Within r2SCAN+rVV10, a surface Hf atom (bonded to 6 O, and to O of the adsorbate; 1.1 Å below the adsorbate-free surface's top heavy atom) beside intact adsorbed RuO4 on hydroxylated monoclinic HfO2(001), with 7.6 bridging OH per nm² (coverage 0.95 per nm²) is found to have a Hf-O bond length (min) of 2.03 angstrom, a largest bonded Hf–O distance of 2.22 angstrom and a distance from surface Hf to the bonded O atom of the adsorbate of 2.38 angstrom.